Calculated properties

| formula | symmetry | case | method | remark | result |
|---|---|---|---|---|---|
| ferroelectric orthorhombic hafnium oxide | - | F-for-O substitution paired with a Ti-for-Hf substitution (FO–TiHf), charge -1, spin 1, on the O site with 3 Hf at a mean 2.10 Å, about C1 symmetry, nucleus: F with 1 Ti at 2.20 Å, 2 Hf at 2.20 to 2.23 Å and 1 O at 2.45 Å, part of the defect, 2.2 Å from the atom with the most spin | PBEsol on HSE06 geometries | the electron may be partly the host's own; in a test radical the isotropic part was over 25% off the all-electron value | Fermi contact hyperfine constant for ¹⁹F -6.44 MHz; ¹⁹F dipolar hyperfine coupling T (A∥ = A_iso + 2T) -4.20 MHz |
| α-quartz germanium dioxide | P3121 | F-for-O substitution paired with a F-for-O substitution (FO–FO), charge -1, spin 1/2, about C1 symmetry, nucleus: F with 1 Ge at 1.83 Å, part of the defect, 1.83 Å from the atom with the most spin | DD-PBE0 on HSE06 geometries | this charge is never the stable one | Fermi contact hyperfine constant for ¹⁹F -54.7 MHz; ¹⁹F dipolar hyperfine coupling T (A∥ = A_iso + 2T) 24.2 MHz; local spin population from Voronoi analysis 0.011 electrons |
| 4H-silicon carbide | P63mc | F-for-C substitution paired with a vanadium-for-Si substitution, 4H polytype, charge 0, spin 1, on the hexagonal site of Si and the quasi-cubic site of C, about Cs symmetry, nucleus: F with 1 Si at 1.65 Å and 1 V at 1.95 Å, part of the defect, 1.95 Å from the atom with the most spin | HSE06 | rough, as it's sensitive to the k-mesh; in a test radical the isotropic part was over 25% off the all-electron value | Fermi contact hyperfine constant for ¹⁹F -4.46 MHz; ¹⁹F dipolar hyperfine coupling T (A∥ = A_iso + 2T) 13.1 MHz |